[r²SCAN] Li₂UTi₂Se₆ in C2/m: mean net atomic charge of Li from Bader analysis = 0.91 e, mean net atomic charge of U from Bader analysis = 1.91 e, mean net atomic charge of Ti from Bader analysis = 1.64 e, mean net atomic charge of Se from Bader analysis = -1.16 e
[r2SCAN shifted to the HSE06 gap] TaCoGe in F-43m: zero-frequency electronic refractive index = 4.14, ε_inf = 17.2, index of refraction at 589 nm = 5.04, photon energy at which the direct absorption coefficient reaches 1 μm⁻¹ = 2.29 eV, theoretical absorption edge offset above E_g = 0.52 eV, photon energy at which the direct absorption coefficient reaches 10 μm⁻¹ = 2.47 eV
[HSE06] Tl₂CdUS₄ in P2/m: theoretical minimum direct band gap = 2.18 eV
[r²SCAN] NdMn₁₂ in I4̄m2: plasma frequency = 1.16 eV, v_F,rms = 1.48 ×10⁵ m/s, electrical resistivity times electron MFP = 60.1 ×10⁻¹⁶ Ω m², lowest Drude plasma frequency = 0.84 eV, maximum Drude plasma frequency = 1.62 eV, ρ_0λ along the best axis = 31.3 ×10⁻¹⁶ Ω m²
[r²SCAN] La₄NiZn in F4̄3m: principal EFG component V_zz at the Ni site = 6.94 ×10²¹ V/m², (V_xx − V_yy)/V_zz at the Ni site = 0.00, Ni quadrupolar coupling constant C_Q (absolute value) = 27.2 MHz, highest Ni NQR frequency = 13.6 MHz, principal EFG component V_zz at the Zn site = 0.37 ×10²¹ V/m², (V_xx − V_yy)/V_zz at the Zn site = 0.00
[r2SCAN+rVV10] ThBr3Cl in C2/m: m_e* (7° from [001]) = 1.7 m_e, effective electron mass at 7° to the a* axis = 10 m_e, b-axis electron effective mass = 11 m_e
[r2SCAN+rVV10] Cs₃Sb₂Br₃Cl₆ in P3̄m1, recoil-free γ-ray resonance absorption by antimony-121: isomer shift (IS) at the Sb site relative to InSb = -8.98 mm/s, electric quadrupole interaction parameter eQV_zz for antimony = 2.40 mm/s, principal EFG component V_zz at the Sb site = -5.47 ×10²¹ V/m², (V_xx − V_yy)/V_zz at the Sb site = 0.00
[r²SCAN] Y₄MgZn₂Ga in R3̄m: free-carrier plasma energy without interband screening = 3.25 eV, minimum Drude plasma frequency over polarization directions = 3.17 eV, ħω of the lowest plasmon = 12.84 eV, α_s (opaque sample) = 48 %, light transmittance τ_v of a 10 nm layer = 21 %, bandwidth of hyperbolic dispersion = 0.00 eV
[r²SCAN] AuAs₂ in Pnnm: ε_2 at 3 eV excluding the intraband (Drude) term = 17, ε_2 at 5 eV excluding the intraband (Drude) term = 7.2
[r²SCAN] SrPd₄As₃ in P4/mmm: mean net atomic charge of Sr from Bader analysis = 1.42 e, mean net atomic charge of Pd from Bader analysis = -0.18 e, mean net atomic charge of As from Bader analysis = -0.24 e
[r2SCAN+U] Tl₂FeHfO₆ in R3: Hf 5d electron count per atom (filled states) = 1.7, occupied Hf 5d band center relative to the Fermi level = -5.01 eV, O 2p electron count per atom (filled states) = 5.0, occupied O 2p band center relative to the Fermi level = -3.85 eV
[r²SCAN] Y₄Ni₃Ag in Pmm2: R at λ = 450 nm = 53 %, R at λ = 550 nm = 57 %, R at λ = 633 nm = 55 %, R at λ = 650 nm = 55 %
[r2SCAN+rVV10] SrAgSnTe₃ in P2₁/m: Ag 4d partial density of states at the Fermi level per eV per Ag atom = 0.11, Sr 4d partial density of states at the Fermi level per eV per Sr atom = 0.20, Sn 5s partial density of states at the Fermi level per eV per Sn atom = 0.52, Sn 5p partial density of states at the Fermi level per eV per Sn atom = 0.045, Te 5s partial density of states at the Fermi level per eV per Te atom = 0.009, Te 5p partial density of states at the Fermi level per eV per Te atom = 0.64
[r²SCAN] Zr₄In₃Al in P4/mmm: average volume of zirconium atoms by Bader partitioning = 18.2 Å³, average volume of indium atoms by Bader partitioning = 25.4 Å³, average volume of aluminum atoms by Bader partitioning = 21.1 Å³
[r2SCAN+rVV10] rhombohedral Pb₃(PO₄)₂: E(VB) − E(VB−1) = 0.66 eV
[r2SCAN+U] SrNiIrO₆ in P312: B_0 = 112 GPa
[r²SCAN] Ca₃Ni₇Sn₂ in R3̄m: DOS at the Fermi level (SOC included) = 0.51 per eV per atom
[r²SCAN] YCuAuSi₂ in I4̄m2: shear modulus G = 67.0 GPa, elastic modulus (E) = 171 GPa, Poisson coefficient = 0.28, mass density = 7.94 g/cm^3, bulk modulus under hydrostatic loading = 126 GPa, universal anisotropy index (5G_V/G_R + K_V/K_R − 6) = 0.25
[r²SCAN] ScIr₃Si₇ in R3̄c: elastic stiffness C11 = 363 GPa, elastic stiffness C12 = 106 GPa, elastic stiffness C13 = 119 GPa, elastic stiffness C33 = 342 GPa, elastic stiffness C44 = 135 GPa, elastic stiffness C14 = -7.3 GPa
[r²SCAN] Pb₂O₃ in P2₁/c: elastic stiffness C44 = 47.8 GPa, elastic stiffness C55 = 29.3 GPa, elastic stiffness C66 = 27.7 GPa, elastic stiffness C15 = -9.7 GPa, elastic stiffness C25 = 6.0 GPa, elastic stiffness C35 = 0.4 GPa
[r²SCAN] YB₂C₂ in P4/mbm: R at λ = 450 nm = 20 %, R at λ = 550 nm = 21 %, R at λ = 633 nm = 43 %, R at λ = 650 nm = 46 %
[r²SCAN] YbB6 in Pm-3m: elastic stiffness C11 = 466 GPa, elastic stiffness C12 = 8.2 GPa, elastic stiffness C44 = 42.2 GPa [expt.: C11 335 GPa (single crystal, 200 K, ultrasonic), C12 81 GPa (single crystal, 200 K, ultrasonic), C44 41 GPa (single crystal, 200 K, ultrasonic)]
[r²SCAN] La₅RuGe₂ in Pbam: average volume of lanthanum atoms by Bader partitioning = 25.7 Å³, average volume of ruthenium atoms by Bader partitioning = 31.8 Å³, average volume of germanium atoms by Bader partitioning = 35.3 Å³
[r2SCAN shifted to the HSE06 gap with spin–orbit coupling] GaTeI in Pmn21: zero-frequency electronic refractive index = 2.59, ε_inf = 6.70, index of refraction at 589 nm = 2.92, birefringence Δn at long wavelengths = 0.068, birefringence at a wavelength of 589 nm = 0.196, photon energy at which the direct absorption coefficient reaches 1 μm⁻¹ = 2.31 eV